First-principles data

## ordered Sc<sub>0.25</sub>In<sub>0.25</sub>Al<sub>0.5</sub>N (P2/m, #10)
HSE06 hybrid DFT results
computed band gap E<sub>g</sub>: 3.10 eV

## tungstenite (WS<sub>2</sub>) (P6<sub>3</sub>/mmc, #194)
optB88-vdW results
C13: 11.80 GPa
C33: 53.36 GPa
C44: 13.99 GPa
Poisson's ratio ν<sub>H</sub> in the Hill approximation: 0.230

## In<sub>2</sub>AlAs<sub>2</sub>Sb (P3m1, #156), external pressure of 2 GPa
SCAN results
mean atomic volume: 27.3 A^3/atom

## Sn2TiGeS4Se4 (C2)
r2SCAN meta-GGA results
average distance from the Ti site to its 4 nearest neighbors: 2.338 angstrom